* BeSeTeZn [Pmm2, no. 25], -2% (010) biaxial strain: r²SCAN strain energy 7.468 meV/atom, direction-averaged in-plane stress σip (positive for tension) -2.689 GPa
* scandium aluminum niobium oxide Sc2AlNbO7 [Cm, no. 8]: GGA-PBEsol mean atomic volume 13.0 Å3/atom
* Ti3Fe4Sn [P4/mmm], on the lattice of Ti3Fe4Ga: mBEEF N(E) within ~0.2 eV of EF 0.145 states/eV per atom
* SnMg7S6Se2 [P3m1]: GGA-PBEsol E_f -1.19 eV per atom